low-density amorphous InGaZnO4 (5.53 g/cm³), In atom (bonded to 5 O at 2.04 to 2.19 Å), defect-free quenched configuration #5
functional: r2SCAN
remark: such values missed their lab check, which had only other elements; a learned potential made the glass
QCC C_Q for In-115: 182 MHz
quadrupolar asymmetry parameter ηQ: 0.89

the gas-phase dissociative electron attachment e⁻ + BCl2I → BCl2 + I⁻
functional: r2SCAN-D4//ωB97X-D3(BJ)
remark: not checked against measurements
thermodynamic threshold (T = 0 K): 0.29 eV

O/W(110) with 14.2 O atoms nm⁻² adsorbed on the originally clean surface, periodic surface cell, 0.85 nm² in area
functional: RPBE//r2SCAN+rVV10
remark: r2SCAN+rVV10 missed its lab check on level shifts
work function: 6.05 eV
work function change relative to the unmodified surface: 1.41 eV

interstitial hydrogen in amorphous indium gallium zinc oxide (In:Ga:Zn = 1:3:2), averaged over 3 sites with the hydroxyl O coordinated by 1 Ga and 2 Zn, EF at the CBM, referenced to ½H2
functional: HSE06
remark: a learned potential made the glass; not checked against measurements
formation energy at charge +1: -0.28 eV

suspended 5-cation-layer-thick membrane cut parallel to the (011) plane of polar orthorhombic HfO2 (Pmn2_1), Miller indices based on a 3.4 × 5.1 × 3.8 Å unit cell, F⁻ adsorption on the positive face and F-for-O substitution on the negative face, 1 of each per 43 Å² surface cell
functional: r2SCAN+rVV10
remark: not checked against measurements; it may have no barrier to the lower form; only metastable
effective CN in cation plane 1, counted from the surface toward which the polarization points: 5.9
effective CN in cation plane 2, counted from the surface toward which the polarization points: 6.5
effective CN in cation plane 3, counted from the surface toward which the polarization points: 6.7
effective CN in cation plane 4, counted from the surface toward which the polarization points: 6.8
effective CN in cation plane 5, counted from the surface toward which the polarization points: 6.2

α-cristobalite SiO2(101) with 4.9 single silanols per nm², etch step (*O)3Si(CH3) + H(g) → (*O)3Si(CH2•) + H2(g) (H• taking H), 1.63 nm² cell
functional: transition-state theory on r2SCAN+rVV10
remark: this method missed its lab check on barriers; semilocal DFT tends to lower or remove radicals' barriers
log₁₀ of the barrier-crossing rate (s⁻¹ per free site) from the gas phase at 25 °C and 1 Torr: 3.1
log₁₀ of the barrier-crossing rate (s⁻¹ per free site) from the gas phase at 250 °C and 1 Torr: 4.0
log₁₀ of the barrier-crossing rate (s⁻¹ per free site) from the gas phase at 600 °C and 1 Torr: 4.6

Er-substituted anatase TiO2 with 2 Er on the Ti sublattice and 1 vacancy on the O sublattice per 16 f.u., most stable configuration found, fully relaxed cell, P1 symmetry
functional: r2SCAN+rVV10
remark: not checked against measurements; the anatase cell is probably only metastable
mean Er–X distance (X = bonded atom): 2.183 Å
CN_eff(Er): 5.7
mean Ti–X distance (X = bonded atom): 1.934 Å
CN_eff(Ti): 5.6

fcc Ir Σ5(001) twist GB with Al solute, boundary loaded with 1.35 solute atoms per nm²
functional: r2SCAN
remark: this method missed its lab check
solute segregation energy from its most stable site in bulk Ir to the most favourable segregation site (negative for exothermic segregation): -0.20 eV

sigma-9 (221)[1-10] symmetric tilt grain boundary in bcc Mo containing F, Γ = 1/0.89 atoms/nm²
functional: r2SCAN
remark: only its sign was checked against measurements
change in ideal work of separation per segregant atom, Rice-Wang thermodynamic model, segregant remaining at its as-fractured site (negative if embrittling): -2.46 eV
change in ideal work of separation per area, solute remaining where cleavage leaves it: -0.44 J/m2

titanium (Ti) [No. 194], interstitial F (F_i) diffusion, along the fastest axis, almost isotropic, F2 pressure of 1 bar, dilute-solution approximation, compound formation neglected
functional: PBEsol + harmonic transition-state theory on rescaled r2SCAN geometries and vibrations
remark: not checked against measurements; beyond the dilute limit, so only a formal value
log10 permeability in atoms/(m·s) at 100 °C: 47.2
log10 permeability in atoms/(m·s) at 400 °C: 34.6
log10 permeability in atoms/(m·s) at 800 °C: 28.8

Ti substituting for Si at the (110) twin boundary in MnP-type NiSi, 1.47 solute atoms per nm²
functional: PBEsol
remark: not checked against measurements
lowest segregation energy relative to the same kind of site in bulk NiSi (negative if bound): -0.93 eV

a-In–Ga–Zn–O with cation ratio In:Ga:Zn = 1:1:4, O atom (bonded to 1 In and 3 Zn; 3.90 Å from the defect) at interstitial H (charge -1; as H on metal; nearest metals In at 1.8 Å, In at 2.0 Å, Zn at 3.0 Å, Zn at 3.0 Å and Zn at 3.2 Å)
functional: r2SCAN
remark: such values missed their lab check; a learned potential made the glass; usually not the lowest form at this charge; includes a lasting rearrangement of the glass
¹⁷O quadrupolar coupling constant C_Q: 2.52 MHz
quadrupolar asymmetry parameter ηQ: 0.64